Calculated properties

Ni2CrGeO6 (P1) by r2SCAN+U -> largest atom-resolved magnetic moment 1.75 Bohr magnetons, magnetization 0.00 T, magnetic energy difference ΔE = E_other − E_FM (lowest-energy other order) -19 meV per magnetic atom
Mg3Be13N11 (P63/mmc) by DFT-PBEsol -> net spin moment 0.0 μB per atom
CrOsO4 (P2/c) by r2SCAN+U -> average volume per atom 10 Å³/atom
Cu2AuSn (Pmmn), (001) surface plane by DFT (r2SCAN) -> γ_surf 0.7 J m⁻²
InGaV2O6 (R3) by r2SCAN+U -> average volume per atom 11 Å³/atom
IrSiO4 (Cmmm) by DFT (r2SCAN) -> net spin moment 0.0 μB per atom
Ag3CuTeS (P4332) by HSE06+D3 -> average volume per atom 20 Å³/atom
VCoRhSn (F-43m) by DFT (r2SCAN) -> largest atom-resolved magnetic moment 1.53 Bohr magnetons, magnetization 0.60 T, Fermi-level spin polarization magnitude 100 %, magnetic energy difference ΔE = E_other − E_FM (lowest-energy other order) 41 meV per magnetic atom
K3Ta2TcO8F (Cmmm) by hybrid DFT (HSE06) -> calculated minimum vertical gap between the valence and conduction bands 2.56 eV
Ba(O2)3 (C2/c) by a test of r2SCAN's magnetic order (no splitting calculated) (remark: not an altermagnet) -> HSE06 mean altermagnetic band splitting 0.000 eV
CaZnSn2 (R-3m) by DFT (r2SCAN) -> average volume per atom 27 Å³/atom
LaTi4Pd2 (I41/amd) by DFT (r2SCAN) -> density ρ 6.56 g cm⁻³, signed distance to the hull of all other phases (positive above) 40 meV atom⁻¹, cohesive energy (E_coh) 4.81 eV/atom, D(E_F) 1.08 per eV per atom
CsK2LiGe2Si2 (Cmcm) by DFT (r2SCAN) -> average volume per atom 31 Å³/atom
PbTiO2 (P2/c) by r2SCAN+U+rVV10 -> average volume per atom 15 Å³/atom
Zn2SnSb2Te (R3m), (0001) surface plane by r2SCAN+rVV10 -> γ_surf 0.4 J m⁻²
Li2O (Pnma) by DFT (r2SCAN) -> bulk elastic modulus 81 GPa [measured: bulk modulus 188 GPa (anti-cottunite)]